First-principles data

crystal; symmetry; case; method; remark; result
HfCuGe2; P4/nmm; (101) facet, t_film = 6.9 Å; MS-B86bl; -; density of states within about 0.2 eV of the Fermi level 0.601 states/eV per atom
YbNi2Ge2; I4/mmm; (100) facet, t_film = 6.0 Å; rev-vdW-DF2; doubtful; density of states within about 0.2 eV of the Fermi level 0.613 states/eV per atom
Sr3Au4Cu2; C2/m; -; DFT-PBEsol; -; "density of states within about 0.2 eV of the Fermi level 0.379 states/eV per atom; shear modulus (Hill average) 21.95 GPa; Young's modulus (Hill average) 58.57 GPa; Poisson's ratio (Hill average) 0.334; longitudinal speed of sound in a polycrystal 3.091 km/s; transverse speed of sound in a polycrystal 1.543 km/s"
CaP3; -; (110) film, about 11 Å thick, with Sb for the outermost P; DFT-r2SCAN; -; density of states within about 0.2 eV of the Fermi level 0.463 states/eV per atom
Fe3Al2B2; Cmmm; (110) facet, t_film = 5.7 Å; HISS; -; "density of states within about 0.2 eV of the Fermi level 0.174 states/eV per atom; spin polarisation near the Fermi level 25.35 %; largest spin moment on one atom 2.910 μB"
Ag8In2Sn; C2/m; (110) facet, t_film = 8.1 Å; MGGAC; -; density of states within about 0.2 eV of the Fermi level 0.314 states/eV per atom
LaSc5Zn4; -; (101)-oriented film, approximately 10 Å thick, indexed in the unit cell of the ordered structure; DFT-HSE06; -; density of states within about 0.2 eV of the Fermi level 0.726 states/eV per atom
NiNb2S4Se2; C2/m; sheet, 1 layer; HSE03; -; density of states within about 0.2 eV of the Fermi level 0.149 states/eV per atom